First-principles data

formula & space group & method & longitudinal wave velocity of the polycrystalline aggregate [km s⁻¹] & transverse elastic wave velocity in the polycrystal [km s⁻¹] & θ$_D$ from elastic constants [K] \\
\hline
orthorhombic Y$_9$Zn$_2$Ga & Cmmm, #65 & DFT-PBEsol & 4.067 & 2.321 & 257.2 \\
Ti2Pt3Zn & C2/m & DFT-PBEsol & 4.829 & 2.469 & 336.6 \\
monoclinic YLu$_3$Si$_4$ & Cm, #8 & DFT-PBEsol & 5.091 & 3.075 & 374.2 \\
cubic RuPdZnGa & F$\bar{4}$3m, #216 & PET-MAD-S 1.6 (machine-learned potential) & 5.380 & 2.926 & 407.3 \\
Ir4BiAs3S4 & R3 & DFT-PBEsol & 5.362 & 3.089 & 398.1 \\
Yb2NbAsO8 & I-4m2 & DFT-PBEsol & 5.723 & 2.833 & 401.0 \\
half-Heusler TiPtGe & F-43m & vdW-DF3-opt2 & 4.901 & 2.450 & 315.1 \\
rhombohedral Zr$_3$TiV$_6$Ir$_2$ & R3m, #160 & DFT-PBEsol & 5.703 & 2.847 & 379.6 \\
monoclinic InAl$_2$GaP$_3$As & Pm, #6 & DFT-r2SCAN & 6.085 & 3.452 & 406.3 \\
cubic Hf$_6$ZrTiN$_2$ & Fm$\bar{3}$m, #225 & DFT-HSE06 & 4.838 & 2.766 & 348.9 \\
ordered In0.5Ga0.5AlBSb3 & P1 & SevenNet-0 (machine-learned potential) & 3.721 & 1.667 & 188.7 \\
cubic PtSi$_2$ & Fm$\bar{3}$m, #225 & MACE-MPA-0 (machine-learned potential) & 4.617 & 1.792 & 238.0 \\